Relaxed structures from a DFT study of Na on Zn's site at the Te core of the 30° Shockley partial in ZnTe (F-43m)

They can include metastable forms and reference structures, such as a clean host or a free molecule. Learned potentials proposed many of the starting structures, and made any amorphous part.

The defect in the dipole's cell (NaTe288Zn287, charge +2, net moment 0.6 μB), relaxed in r2SCAN:
576
Lattice="23.1802 -21.2111 1.0321 21.8721 21.2111 -1.1864 0 0 17.2967" pbc="T T T"
Te 11.88 10.123 -0.543
Zn 29.386 11.025 -0.542
Te 29.377 13.648 -0.513
Te 16.941 6.592 -0.374
Zn 26.933 7.506 -0.415
Te 19.408 10.124 -0.377
Te 26.903 10.138 -0.44
Zn 14.387 10.997 -0.44
Zn 21.902 11.005 -0.377
Te 14.408 13.665 -0.438
Te 21.897 13.653 -0.356
Zn 16.918 14.536 -0.365
Zn 24.389 14.537 -0.392
Zn 24.53 3.97 -0.261
Te 24.459 6.609 -0.348
Zn 19.435 7.472 -0.342
Te 24.397 17.181 -0.314
Zn 19.479 18.096 -0.269
Te 22.062 3.075 -0.234
Te 27.242 -0.459 -0.052
Zn 22.248 0.435 -0.075
Zn 29.673 0.5 -0.069
Zn 27.432 -3.111 0.153
Te 30.059 -7.504 0.303
Te 32.58 -3.917 0.283
Zn 12.514 -3.127 0.29
Zn 32.563 -6.611 0.386
Zn 10.033 -6.817 0.524
Te 10.09 -4.215 0.58
Te 40.148 -4.015 0.741
Zn 35.118 -3.137 0.65
Zn 5.01 -3.136 0.804
Te 42.793 -0.456 0.899
Te 35.364 -0.448 0.939
Te 4.931 -0.482 1.034
Zn 40.336 0.46 0.953
Zn 2.532 0.502 1.074
Te 40.548 3.102 1.174
Zn 5.536 3.941 1.337
Zn 35.696 4.1 1.325
Te 35.682 6.709 1.395
Zn 33.171 0.731 1.539
Te 10.722 2.977 1.648
Te 33.187 3.289 1.594
Zn 8.114 7.45 1.568
Zn 30.66 7.565 1.602
Te 30.656 10.182 1.605
Te 13.162 6.576 1.698
Te 28.199 6.638 1.744
Te 15.649 10.121 1.732
Zn 25.647 11.013 1.73
Zn 28.124 14.523 1.665
Zn 13.22 3.913 1.769
Zn 28.235 4.009 1.823
Te 20.71 6.603 1.827
Zn 15.665 7.462 1.773
Zn 23.195 7.487 1.812
Te 23.16 10.13 1.781
Zn 18.151 10.999 1.781
Te 18.16 13.655 1.798
Te 25.635 13.651 1.754
Zn 20.66 14.54 1.812
Te 18.302 3.076 1.891
Te 25.791 3.079 1.911
Zn 20.786 3.958 1.912
Te 20.693 17.191 1.887
Zn 23.187 18.094 1.863
Te 16.048 -0.462 2.092
Te 23.507 -0.457 2.107
Te 30.973 -0.443 2.119
Zn 11.215 0.373 2.07
Zn 18.508 0.437 2.077
Zn 25.971 0.442 2.089
Te 26.144 -18.096 2.309
Zn 21.181 -17.201 2.312
Te 21.173 -3.977 2.263
Te 28.734 -3.976 2.342
Zn 16.189 -3.095 2.295
Zn 23.661 -3.103 2.261
Te 8.719 -0.703 2.259
Te 21.253 -14.559 2.388
Zn 23.761 -13.679 2.383
Te 23.779 -11.03 2.399
Zn 26.288 -10.167 2.433
Zn 18.786 -10.136 2.423
Te 18.751 -7.496 2.392
Te 26.273 -7.509 2.386
Zn 21.244 -6.622 2.355
Zn 28.777 -6.644 2.446
Te 13.737 -4.038 2.435
Zn 31.241 -3.121 2.393
Te 28.766 -14.611 2.452
Zn 16.312 -13.641 2.468
Te 31.305 -11.085 2.548
Te 16.29 -11.011 2.497
Zn 13.766 -6.666 2.498
Zn 33.807 -10.191 2.633
Te 33.819 -7.51 2.572
Zn 11.296 -10.211 2.655
Te 11.295 -7.598 2.679
Zn 8.773 -3.35 2.686
Zn 36.337 -6.669 2.751
Te 36.386 -3.996 2.816
Te 6.248 -4.056 2.922
Zn 38.919 -3.125 2.91
Te 39.087 -0.461 3.106
Zn 6.34 0.42 3.102
Zn 36.658 0.509 3.129
Zn 43.984 0.469 3.101
Te 1.371 -0.461 3.217
Zn 39.354 4.022 3.352
Te 6.832 3.014 3.491
Te 36.851 3.13 3.463
Zn 34.437 7.571 3.584
Te 9.377 6.523 3.743
Zn 9.423 3.834 3.764
Zn 31.894 4.126 3.777
Te 31.933 6.729 3.751
Zn 11.882 7.444 3.841
Te 11.881 10.12 3.78
Zn 29.392 11.048 3.779
Te 29.389 13.674 3.807
Zn 26.935 7.516 3.909
Te 19.415 10.131 3.946
Te 26.91 10.15 3.884
Zn 14.389 10.996 3.884
Zn 21.91 11.014 3.946
Te 14.409 13.663 3.887
Zn 24.404 14.551 3.927
Te 14.534 3.068 3.978
Te 29.498 3.12 3.991
Zn 17.026 3.953 4.035
Te 16.949 6.604 3.951
Te 24.461 6.614 3.977
Zn 19.445 7.481 3.982
Te 21.91 13.662 3.965
Zn 16.92 14.535 3.962
Te 24.432 17.196 3.995
Te 22.06 3.077 4.089
Zn 24.529 3.974 4.063
Zn 19.484 18.093 4.066
Zn 14.789 0.43 4.227
Zn 22.237 0.437 4.249
Te 12.335 -0.486 4.313
Te 19.764 -0.451 4.259
Te 27.248 -0.458 4.27
Zn 29.678 0.502 4.254
Te 24.942 -3.982 4.44
Zn 19.912 -3.092 4.417
Te 22.394 -18.102 4.47
Zn 24.915 -17.204 4.475
Te 24.997 -14.559 4.548
Te 22.505 -7.502 4.522
Zn 25.004 -6.635 4.535
Te 17.432 -3.978 4.47
Zn 27.434 -3.109 4.477
Te 17.524 -14.553 4.617
Zn 20.025 -13.669 4.56
Zn 27.522 -13.712 4.605
Te 27.545 -11.05 4.604
Te 20.029 -11.025 4.58
Zn 22.529 -10.15 4.56
Te 30.058 -7.507 4.626
Zn 17.497 -6.618 4.557
Te 32.579 -3.919 4.607
Zn 12.45 -3.124 4.554
Zn 30.056 -10.182 4.691
Zn 15.042 -10.143 4.675
Te 15.012 -7.512 4.664
Zn 32.562 -6.613 4.709
Te 12.548 -11.021 4.816
Zn 10.027 -6.711 4.829
Te 10.015 -4.095 4.845
Zn 35.116 -3.139 4.976
Te 40.151 -4.017 5.069
Zn 5.049 -3.105 5.113
Te 5.11 -0.46 5.26
Te 42.789 -0.46 5.261
Te 35.361 -0.45 5.267
Zn 2.671 0.468 5.341
Zn 40.334 0.46 5.296
Te 40.55 3.102 5.502
Zn 5.561 3.924 5.648
Zn 35.696 4.102 5.654
Te 35.684 6.712 5.726
Zn 33.171 0.733 5.869
Te 33.188 3.291 5.921
Zn 8.123 7.442 5.881
Zn 30.663 7.587 5.926
Te 30.656 10.208 5.93
Te 10.743 3.033 6
Te 13.175 6.599 6.027
Zn 28.136 14.556 5.984
Zn 13.242 3.942 6.112
Zn 28.238 4.02 6.146
Te 28.203 6.65 6.067
Zn 15.679 7.476 6.101
Zn 23.201 7.496 6.137
Te 15.659 10.134 6.057
Te 23.168 10.139 6.105
Zn 18.162 11.01 6.106
Zn 25.654 11.029 6.054
Te 18.175 13.665 6.122
Te 25.648 13.669 6.075
Zn 20.678 14.551 6.136
Te 8.663 -0.611 6.23
Te 18.309 3.082 6.223
Te 25.795 3.086 6.233
Zn 20.794 3.963 6.239
Te 20.715 6.609 6.153
Te 20.73 17.202 6.21
Zn 23.234 18.106 6.182
Te 23.517 -0.456 6.42
Te 16.018 -0.448 6.426
Te 30.972 -0.441 6.445
Zn 11.026 0.414 6.433
Zn 18.493 0.441 6.4
Zn 25.979 0.448 6.409
Te 26.175 -18.109 6.618
Zn 21.183 -17.203 6.643
Te 21.18 -3.978 6.586
Zn 16.16 -3.088 6.616
Zn 23.666 -3.101 6.585
Te 21.253 -14.56 6.716
Zn 23.76 -13.678 6.713
Te 23.779 -11.029 6.725
Zn 18.791 -10.137 6.749
Te 18.757 -7.498 6.716
Te 26.274 -7.506 6.709
Zn 21.249 -6.623 6.679
Te 13.684 -3.981 6.74
Te 28.734 -3.972 6.666
Zn 31.241 -3.119 6.717
Te 28.777 -14.62 6.762
Zn 16.315 -13.644 6.795
Te 16.296 -11.016 6.823
Zn 26.287 -10.164 6.754
Zn 13.741 -6.617 6.818
Zn 28.776 -6.639 6.766
Te 31.309 -11.09 6.865
Te 33.82 -7.51 6.895
Zn 33.809 -10.19 6.956
Zn 11.28 -10.131 6.985
Te 11.255 -7.503 7.013
Zn 8.738 -3.089 6.987
Zn 36.338 -6.669 7.075
Te 36.388 -3.996 7.141
Te 6.27 -4.026 7.238
Zn 38.921 -3.127 7.236
Te 39.083 -0.464 7.44
Zn 6.58 0.433 7.409
Zn 44.078 0.459 7.419
Te 1.493 -0.45 7.521
Zn 36.656 0.508 7.456
Zn 39.359 4.021 7.68
Te 6.846 3.059 7.823
Te 36.855 3.128 7.787
Zn 34.431 7.595 7.903
Zn 9.414 3.879 8.104
Zn 31.893 4.135 8.099
Te 9.383 6.561 8.069
Te 31.932 6.739 8.072
Te 11.888 10.135 8.105
Zn 29.396 11.077 8.104
Te 29.385 13.707 8.136
Zn 11.891 7.461 8.172
Zn 26.941 7.53 8.233
Te 26.916 10.167 8.209
Zn 14.396 11.006 8.209
Te 14.416 13.672 8.211
Te 14.534 3.079 8.313
Te 29.498 3.125 8.314
Te 16.954 6.609 8.278
Te 24.468 6.623 8.3
Zn 19.45 7.488 8.307
Te 19.423 10.139 8.271
Zn 21.919 11.025 8.27
Te 21.927 13.674 8.29
Zn 16.928 14.542 8.284
Zn 24.423 14.569 8.252
Te 24.47 17.216 8.326
Te 22.069 3.083 8.413
Zn 17.031 3.957 8.368
Zn 24.537 3.983 8.386
Zn 19.503 18.096 8.382
Te 12.253 -0.457 8.616
Te 19.793 -0.451 8.555
Te 27.246 -0.455 8.595
Zn 14.729 0.439 8.566
Zn 22.259 0.443 8.562
Zn 29.675 0.506 8.579
Zn 19.908 -3.094 8.733
Te 22.42 -18.106 8.788
Zn 24.942 -17.217 8.787
Te 22.508 -7.501 8.848
Te 17.426 -3.978 8.777
Te 24.944 -3.98 8.765
Zn 27.436 -3.108 8.802
Te 17.529 -14.554 8.943
Te 25.007 -14.567 8.867
Zn 20.029 -13.668 8.887
Zn 27.527 -13.706 8.912
Te 20.033 -11.025 8.906
Te 27.546 -11.045 8.92
Zn 22.533 -10.149 8.887
Te 30.058 -7.498 8.945
Zn 17.495 -6.618 8.873
Zn 25.006 -6.634 8.86
Te 32.579 -3.915 8.93
Zn 12.413 -3.089 8.896
Zn 30.055 -10.17 9.001
Zn 15.04 -10.136 8.989
Te 15.007 -7.505 8.963
Zn 32.563 -6.609 9.031
Te 12.538 -10.992 9.129
Zn 9.987 -6.569 9.173
Te 9.929 -3.93 9.191
Zn 35.116 -3.138 9.299
Te 40.166 -4.011 9.391
Zn 5.101 -3.094 9.439
Te 42.827 -0.457 9.564
Te 5.296 -0.445 9.568
Te 35.355 -0.449 9.59
Zn 40.364 0.459 9.61
Zn 2.814 0.458 9.661
Te 40.564 3.102 9.823
Zn 5.557 3.971 9.964
Zn 35.695 4.103 9.971
Te 35.685 6.713 10.035
Zn 33.166 0.736 10.19
Te 33.187 3.294 10.241
Zn 8.114 7.496 10.189
Zn 30.664 7.592 10.248
Te 10.71 3.038 10.327
Te 30.656 10.214 10.25
Zn 28.141 14.571 10.322
Zn 13.219 3.931 10.445
Te 13.172 6.596 10.355
Te 28.205 6.653 10.39
Zn 15.675 7.476 10.426
Te 15.66 10.136 10.38
Te 23.172 10.146 10.43
Zn 18.163 11.012 10.429
Zn 25.659 11.038 10.38
Te 18.178 13.668 10.445
Te 25.654 13.679 10.407
Te 18.32 3.087 10.548
Zn 28.238 4.022 10.469
Te 20.721 6.616 10.477
Zn 23.206 7.502 10.46
Zn 20.681 14.555 10.457
Te 20.737 17.207 10.532
Zn 23.242 18.113 10.503
Te 25.795 3.087 10.558
Zn 20.802 3.971 10.563
Te 16.095 -0.453 10.685
Te 23.511 -0.453 10.749
Zn 18.548 0.447 10.693
Zn 25.975 0.448 10.735
Te 30.97 -0.441 10.768
Zn 11.021 0.408 10.785
Te 26.196 -18.107 10.939
Te 21.175 -3.974 10.907
Zn 16.152 -3.091 10.927
Zn 23.663 -3.099 10.908
Zn 21.199 -17.208 10.961
Te 21.262 -14.564 11.039
Zn 23.77 -13.683 11.033
Te 23.784 -11.033 11.049
Te 18.753 -7.494 11.035
Te 26.276 -7.509 11.034
Zn 21.246 -6.619 11.001
Te 13.684 -4.008 11.035
Te 28.735 -3.974 10.991
Zn 31.241 -3.119 11.042
Te 28.776 -14.582 11.079
Zn 16.315 -13.639 11.115
Te 16.294 -11.01 11.139
Zn 26.292 -10.167 11.078
Zn 18.79 -10.134 11.069
Zn 13.747 -6.633 11.126
Zn 28.779 -6.643 11.092
Te 31.307 -11.05 11.182
Te 33.824 -7.497 11.218
Zn 33.814 -10.175 11.279
Zn 11.27 -10.1 11.297
Te 11.24 -7.465 11.321
Zn 36.343 -6.662 11.398
Zn 8.757 -3.067 11.448
Te 36.391 -3.99 11.463
Te 6.287 -4.007 11.591
Zn 38.926 -3.123 11.554
Te 39.088 -0.46 11.747
Zn 44.112 0.456 11.724
Te 1.538 -0.443 11.818
Zn 6.502 0.494 11.773
Zn 36.659 0.511 11.771
Te 8.863 -0.528 11.938
Zn 39.361 4.022 11.997
Te 6.811 3.115 12.14
Te 36.856 3.131 12.105
Zn 34.433 7.58 12.211
Zn 9.393 3.963 12.422
Zn 31.892 4.131 12.421
Te 9.367 6.624 12.369
Te 31.932 6.735 12.392
Te 11.889 10.146 12.428
Zn 29.397 11.065 12.43
Zn 11.889 7.473 12.495
Te 26.915 10.159 12.533
Zn 14.397 11.01 12.533
Te 14.416 13.675 12.534
Te 29.394 13.694 12.464
Te 14.545 3.075 12.633
Te 29.497 3.122 12.637
Te 16.956 6.616 12.602
Te 24.466 6.619 12.625
Zn 19.451 7.49 12.631
Zn 26.94 7.524 12.557
Te 19.42 10.14 12.595
Zn 21.915 11.023 12.594
Te 21.918 13.672 12.615
Zn 16.927 14.543 12.606
Zn 24.412 14.565 12.579
Te 22.066 3.08 12.74
Zn 17.027 3.967 12.689
Zn 24.535 3.978 12.711
Te 24.448 17.214 12.658
Zn 19.495 18.097 12.699
Te 12.53 -0.497 12.804
Zn 14.909 0.439 12.849
Te 27.244 -0.458 12.919
Te 19.773 -0.446 12.895
Zn 22.245 0.439 12.893
Zn 29.673 0.503 12.903
Te 22.427 -18.107 13.112
Zn 24.947 -17.22 13.107
Te 17.423 -3.975 13.093
Te 24.941 -3.982 13.088
Zn 19.904 -3.089 13.053
Zn 27.434 -3.11 13.126
Te 25.013 -14.57 13.191
Zn 20.03 -13.668 13.205
Zn 27.532 -13.704 13.244
Te 20.032 -11.024 13.227
Zn 22.533 -10.149 13.207
Te 22.505 -7.5 13.169
Zn 17.492 -6.614 13.193
Zn 25.005 -6.635 13.184
Zn 12.466 -3.071 13.214
Te 17.528 -14.552 13.263
Te 27.548 -11.043 13.25
Zn 30.059 -10.174 13.339
Zn 15.042 -10.137 13.31
Te 15.006 -7.506 13.281
Te 30.059 -7.5 13.275
Te 32.58 -3.914 13.255
Te 12.544 -11.009 13.42
Zn 32.564 -6.608 13.358
Zn 10.014 -6.61 13.537
Te 9.981 -3.98 13.621
Zn 35.118 -3.136 13.621
Te 40.161 -4.01 13.712
Zn 5.074 -3.093 13.773
Te 42.817 -0.455 13.858
Te 35.359 -0.447 13.91
Zn 40.355 0.461 13.919
Te 5.228 -0.441 13.95
Zn 2.756 0.457 14.02
Te 40.558 3.104 14.145
Zn 5.535 3.966 14.299
Zn 35.695 4.101 14.292
Te 35.683 6.711 14.354
Zn 33.167 0.733 14.51
Zn 8.123 7.464 14.539
Te 10.66 3.096 14.567
Te 33.187 3.291 14.563
Zn 30.66 7.573 14.572
Te 30.656 10.192 14.573
Zn 28.111 14.5 14.641
Zn 13.163 3.916 14.739
Te 13.169 6.591 14.671
Te 28.2 6.642 14.714
Zn 15.666 7.474 14.749
Te 15.655 10.133 14.705
Zn 25.643 11.007 14.703
Te 25.622 13.643 14.731
Na 10.484 0.135 14.753
Zn 28.236 4.012 14.794
Te 20.711 6.605 14.801
Zn 23.196 7.486 14.785
Te 23.157 10.128 14.754
Zn 18.157 11.007 14.754
Te 18.168 13.663 14.769
Zn 20.668 14.548 14.782
Zn 23.206 18.106 14.831
Te 18.309 3.078 14.871
Te 25.792 3.081 14.882
Zn 20.791 3.96 14.888
Te 20.708 17.2 14.856
Te 16.067 -0.456 15.076
Te 23.507 -0.457 15.074
Te 30.97 -0.442 15.092
Zn 18.525 0.438 15.053
Zn 25.972 0.443 15.06
Te 21.171 -3.975 15.229
Zn 23.66 -3.103 15.231
Te 26.174 -18.108 15.276
Zn 21.194 -17.205 15.28
Zn 21.243 -6.62 15.324
Te 28.734 -3.974 15.316
Zn 16.173 -3.094 15.254
Te 21.259 -14.561 15.359
Te 28.774 -14.589 15.418
Zn 23.767 -13.681 15.351
Zn 16.313 -13.641 15.436
Te 23.782 -11.031 15.371
Zn 26.291 -10.167 15.405
Zn 18.788 -10.134 15.391
Te 18.75 -7.494 15.357
Te 26.274 -7.509 15.359
Zn 28.777 -6.642 15.419
Te 13.709 -4.009 15.374
Zn 31.241 -3.12 15.366
Te 31.308 -11.071 15.52
Te 16.292 -11.012 15.462
Te 33.822 -7.503 15.544
Zn 13.764 -6.635 15.457
Zn 11.291 -10.188 15.607
Zn 33.811 -10.182 15.607
Te 11.29 -7.57 15.624
Zn 36.34 -6.665 15.722
Te 36.389 -3.992 15.787
Te 6.207 -4.085 15.921
Zn 8.7 -3.293 15.894
Zn 38.922 -3.123 15.877
Zn 44.037 0.463 16.039
Te 39.087 -0.459 16.065
Te 1.442 -0.448 16.14
Zn 36.659 0.511 16.094
Zn 6.204 0.45 16.254
Zn 39.356 4.023 16.32
Te 36.851 3.132 16.43
Te 6.776 3.049 16.474
Zn 34.438 7.562 16.543
Te 8.489 -0.74 16.738
Zn 9.39 3.856 16.693
Zn 31.892 4.123 16.746
Te 9.363 6.546 16.729
Te 31.932 6.726 16.718
Zn 11.876 7.443 16.81
Te 14.507 3.038 16.935
Te 29.496 3.118 16.962
Zn 16.994 3.936 17.004
Te 12.331 -0.569 17.229
Te 19.779 -0.453 17.232
Zn 14.74 0.386 17.211
Te 22.405 -18.105 17.439
Zn 24.923 -17.208 17.434
Te 17.431 -3.98 17.427
Te 24.939 -3.982 17.412
Zn 19.91 -3.095 17.383
Te 25.003 -14.562 17.515
Zn 20.026 -13.667 17.528
Zn 22.529 -10.149 17.531
Te 22.502 -7.501 17.493
Zn 17.498 -6.619 17.524
Zn 25.002 -6.636 17.508
Te 17.524 -14.551 17.587
Zn 27.526 -13.709 17.576
Te 20.028 -11.023 17.551
Te 27.546 -11.047 17.578
Zn 15.042 -10.145 17.636
Te 15.013 -7.514 17.615
Zn 30.057 -10.178 17.665
Te 12.55 -11.032 17.759
